Computed values

| Compound | Symmetry | Functional | Result |
|---|---|---|---|
| PbMg3(CO3)4 | R32 | r²SCAN shifted to the HSE06 gap | refractive index perpendicular to the c axis at 589 nm 1.82; refractive index for 589 nm light polarised parallel to the c-axis 1.63 |
| Li4BiGaO6 | C2 | r²SCAN shifted to the HSE06 gap | RI at 589 nm (close to the ab-plane normal) 1.94; index of refraction along b at a wavelength of 589 nm 2.01; index of refraction at 589 nm along a principal axis tilted 6° from a 2.01 |
| Cs8O3Cl2 | C2/m | r²SCAN+rVV10 shifted to the HSE06 gap | RI at 589 nm (36° from the c axis) 1.78; index of refraction at 589 nm along a principal axis tilted 19° from a 1.84; index of refraction along b at a wavelength of 589 nm 1.85 |
| C14H18BrNOS | P21 | r²SCAN+rVV10 shifted to the HSE06 gap | RI at 589 nm (7° from the c axis) 1.67; index of refraction along b at a wavelength of 589 nm 1.73; refractive index at 589 nm nearly parallel to a* 1.89 |
| Na2InAcF8 | P2/m | r²SCAN shifted to the HSE06 gap | RI at 589 nm (22° from the c axis) 1.47; index of refraction along b at a wavelength of 589 nm 1.49; index of refraction at 589 nm along a principal axis tilted 24° from a 1.49 |
| Ba2SrAs4 | Fdd2 | r²SCAN+rVV10 shifted to the HSE06 gap | refractive index along the a axis at 589 nm 4.56; index of refraction along b at a wavelength of 589 nm 3.34; refractive index for 589 nm light polarised parallel to the c-axis 3.21 |
| Sc2S3 | Pnma | r²SCAN shifted to the HSE06 gap | refractive index along the a axis at 589 nm 3.13; index of refraction along b at a wavelength of 589 nm 2.99; refractive index for 589 nm light polarised parallel to the c-axis 2.98 |
| InSbSeS2 | P21/m | r²SCAN+rVV10 shifted to the HSE06 gap | RI at 589 nm (close to the ab-plane normal) 3.61; index of refraction at 589 nm along a principal axis tilted 4° from a 3.82; index of refraction along b at a wavelength of 589 nm 4.88 |
| C17H20AlNS | P-1 | r²SCAN+rVV10 shifted to the HSE06 gap | RI at 589 nm (58° from the c axis) 1.61; index of refraction at 589 nm along a principal axis tilted 27° from a 1.88; n(589 nm) at 24° from the b axis 2.16 |
| Cs3La2NpS6 | C2/m | r²SCAN+rVV10 shifted to the HSE06 gap | n(589 nm, E ⊥ ab) 2.19; index of refraction at 589 nm along a principal axis tilted 36° from a 2.56; n(589 nm) at 36° from the b axis 2.57 |
| BaPt2S3 | P41212 | r²SCAN shifted to the HSE06 gap | refractive index perpendicular to the c axis at 589 nm 3.21; refractive index for 589 nm light polarised parallel to the c-axis 3.14 |
| HoMo2SbO9 | C2/c | r²SCAN shifted to the HSE06 gap | RI at 589 nm (60° from the c axis) 2.09; index of refraction along b at a wavelength of 589 nm 2.10; index of refraction at 589 nm along a principal axis tilted 26° from a 2.13 |
| Au2S | Cmcm | r²SCAN shifted to the HSE06 gap | refractive index along the a axis at 589 nm 3.61; index of refraction along b at a wavelength of 589 nm 3.71; refractive index for 589 nm light polarised parallel to the c-axis 3.49 |
| C24H32Br2N4O6 | P-1 | r²SCAN+rVV10 shifted to the HSE06 gap | RI at 589 nm (46° from the c axis) 1.53; index of refraction at 589 nm along a principal axis tilted 47° from a 1.78; n(589 nm) at 27° from the b axis 1.93 |
| Rb2DyYS4 | P2/m | r²SCAN+rVV10 shifted to the HSE06 gap | n(589 nm, E ⊥ ab) 2.17; refractive index along the a axis at 589 nm 2.28; index of refraction along b at a wavelength of 589 nm 2.28 |
| Li4WO5 | P-1 | r²SCAN shifted to the HSE06 gap | n(589 nm) at 52° from the b axis 2.01; n(589 nm) at 46° from the b axis 2.03; index of refraction at 589 nm along a principal axis tilted 35° from a 2.11 |